When the (101) face of tetragonal BaH(OH) in P4/nmm is calculated with DFT-r2SCAN, the specific surface energy is 0.39 J/m².
We ran DFT-r2SCAN on MgTe3O8 in P42/m and found that its ε_∞ (r2SCAN) is 4.82.
When tetragonal PbLa2S4 in I-42d is calculated with DFT-HSE06, the calculated min. direct gap is 3.08 eV.
When monoclinic Nd5Co2O12 in C2/m is calculated with DFT-r2SCAN, the theoretical density is 6.49 g cm⁻³, the decomposition energy (negative if stable) is 8 meV/atom and the N(E_F) is 0.26 per eV per atom.